Computed values

reaction SnCl2Br2(g) + e⁻ → SnCl2Br(g) + Br⁻(g) by PBE0-D3(BJ)//ωB97X-D3(BJ) (remark: not checked against measurements) -> thermochemical threshold energy at 0 K -0.31 eV
InGaZnO4 in a low-density amorphous state at 5.53 g/cm³, O atom (bonded to 3 In; 2.79 Å from the defect) at interstitial H (charge -1; as H on metal; nearest metals Zn at 1.6 Å, Ga at 2.0 Å, Zn at 3.0 Å, Zn at 3.1 Å and In at 3.2 Å) by LAK on r2SCAN geometries (remark: such values missed their lab check; a learned potential made the glass; usually not the lowest form at this charge) -> quadrupole coupling C_Q of ¹⁷O 3.11 MHz